Simulation summary

Y$_4$SiTe$_3$ (space group P2/c)
functional: r2SCAN
B$_0$: 62 GPa

yttrium palladium boride Y$_2$Pd$_6$B (space group Fm$\bar{3}$m), (111) surface plane, slab: large
functional: RPBE
adsorption energy of atomic carbon at the GGA-RPBE level: 3.75 eV
CH$_3$ adsorption energy using the revised PBE functional of Hammer, Hansen and Nørskov: 1.08 eV
RPBE-calculated ΔE$_{ads}$(C) − ΔE$_{ads}$(CH$_3$): 2.67 eV

thallium zinc chloride TlZn$_2$Cl$_5$ (space group Fd$\bar{3}$m), (110) surface plane
functional: r2SCAN+rVV10
remark: perhaps lowered by a distortion
surface energy γ: 0.26 J/m²

CaBe2As2 (space group Pnma)
functional: r2SCAN+rVV10
net spin moment: 0.00 μB per atom

KNa$_3$Pt$_4$As$_4$S$_8$(001) slab (space group P1), against: InP
functional: r2SCAN+rVV10
remark: from the mean of two faces 0.4 eV apart
ionisation potential from a semi-local functional: 4.73 eV
electron affinity χ from a semilocal functional: 2.82 eV

Ga2AlSe3 (space group P-3c1), interstitial H
functional: r2SCAN+rVV10, against HSE06's band edges
donor ionization energy: 1.14 eV
acceptor charge transition level referenced to the VBM: 0.83 eV
depth of the deepest CTL from the closest band edge: 0.83 eV
H⁺ interstitial formation energy at the valence band edge: 0.76 eV

TlLa16Ir15O48 (space group P-1), (01-1) surface
functional: r2SCAN
ionisation energy: 3.39 eV

gallium thorium telluride Ga$_6$ThTe$_8$ (space group P6$_3$/mmc)
functional: r2SCAN+D4
formation energy per atom: -0.56 eV per atom

Ca2PbSnSi2O10 (space group P21)
functional: HSE06
calculated E$_g$ (direct): 3.19 eV

Tl3TaS4 (space group I-43m)
functional: r2SCAN+rVV10
formation energy per atom: -0.80 eV per atom

TiMnSi4 (space group F222)
functional: r2SCAN
formation energy per atom: -0.29 eV per atom

actinium telluride AcTe$_3$ (space group Cmcm)
functional: r2SCAN+rVV10
E$_{exfol}$: 21.2 meV Å⁻²

intermetallic Y$_3$NiBi$_3$ (space group I$\bar{4}$m2)
functional: r2SCAN
volume per atom: 27.8 Å³ per atom

KNaMgSnSe$_4$ (space group I$\bar{4}$)
functional: HSE06
calculated bandgap: 2.92 eV

zirconium copper silicide ZrCuSi$_2$ (space group P4/nmm)
functional: r2SCAN
B$_0$: 137 GPa

Li$_3$Ti$_5$Ir$_3$Pt$_2$Sn$_5$(114) slab (space group I$\bar{4}$m2)
functional: r2SCAN+rVV10
surface energy γ: 2.13 J/m²

Zr(TeO$_3$)$_2$ (space group P2$_1$/c)
functional: r2SCAN
high-frequency relative permittivity: 4.38
frequency of the lowest-lying optic mode at the zone centre: 64 cm⁻¹
top of the phonon spectrum at Γ with the LO–TO correction applied: 863 cm⁻¹

RbBa7Lu4Bi4O24 (space group P-43m), neutral O vacancy, O-rich
functional: r2SCAN
formation enthalpy: 0.10 eV

mercury beryllium fluoride HgBeF$_4$ (space group Cmcm)
functional: r2SCAN
volume per atom: 12.3 Å³ per atom

LiZn2BO4 (space group Pmn21)
functional: r2SCAN
mass density: 4.64 g/cm^3
cohesion energy: 4.81 eV per atom

gallium tin iodide GaSnI$_3$ (space group R$\bar{3}$)
functional: r2SCAN+rVV10
net spin moment: 0.00 μB per atom

arsenic sesquisulfide (As$_4$S$_6$) (space group Fd$\bar{3}$m)
functional: r2SCAN+rVV10, without spin-orbit coupling, averaged at 300 K, over all directions
mean hole effective mass m$_h$*: 1.19 m0

ZnAl3SnAs5 (space group C222)
functional: r2SCAN
volume per atom: 23.9 Å³ per atom

intermetallic Hf$_3$Ru$_2$Sn$_2$ (space group I4/mmm)
functional: r2SCAN
formation energy per atom: -0.46 eV per atom